Q: What does r2SCAN give for double perovskite Ba2LuNbO6?
A: The highest Γ-point phonon frequency without LO–TO splitting is 803 1/cm, the dominant Raman peak position (120–400 cm⁻¹ window) is 382 1/cm, the absolute Raman efficiency of the dominant line in the 120–400 cm⁻¹ window is 54.1 10⁻⁹ per cm and steradian, the total Raman efficiency S_tot in the 120–400 cm⁻¹ window without LO lines is 54.1 10⁻⁹ per cm and steradian and the area of the dominant Raman band in the 120–400 cm⁻¹ window normalised to the whole-spectrum area is 16 %.